First-principles data

Q: What does r2SCAN give for Mo [Im-3m] (in tension along [211], other stresses relaxed)?
A: The distance between the Mo-Mo neighbours that the load stretches most (at 0% tensile strain) is 2.729 Å, the distance between the Mo-Mo neighbours that the load stretches most (at 1% tensile strain) is 2.755 Å, the distance between the Mo-Mo neighbours that the load stretches most (at 2.5% tensile strain) is 2.794 Å, the distance between the Mo-Mo neighbours that the load stretches most (at 5% tensile strain) is 2.860 Å, the distance between the Mo-Mo neighbours that the load stretches most (at 7.5% tensile strain) is 2.926 Å and the distance between the Mo-Mo neighbours that the load stretches most (at 10% tensile strain) is 2.994 Å.